Calculations on the (100) Pb6S3SeTe2 surface (space group No. 12) (thickness t = 19.8 Å) with PBE yield a conduction band minimum below the vacuum level of 4.0 eV.

With rev-vdW-DF2, we obtain for a sheet of brucite-type H2MnO2 (3-layer stack) (remark: not the ground state) a conduction band minimum below the vacuum level of 2.0 eV.

Calculations on the (110) ZrGeTe4 surface (space group No. 36) (thickness t = 3.8 Å) with HSE06@PBE yield a conduction band minimum below the vacuum level of 3.4 eV.

Calculations on the (110) surface of orthorhombic tridymite (SiO2) (space group No. 20) (thickness t = 8.8 Å) with PBE yield a conduction band minimum below the vacuum level of 4.4 eV. Measurements on SiO2 (phase not stated) find an electron affinity of 0.9 eV.